[HSE06 on r²SCAN geometries] amorphous InGaZnO4, Ga atom (bonded to 4 O; 2.25 Å from the defect) at interstitial H (charge -1; as a hydroxyl; nearest metals Ga at 2.2 Å, Ga at 2.5 Å, Ga at 2.7 Å, Zn at 2.8 Å and In at 3.0 Å) (remark: such values missed their lab check; a learned potential made the glass; metals trap two of the electrons, and in HSE06 such forms are almost never as stable as charge +1; includes a lasting rearrangement of the glass): C_Q(⁷¹Ga) = 14.2 MHz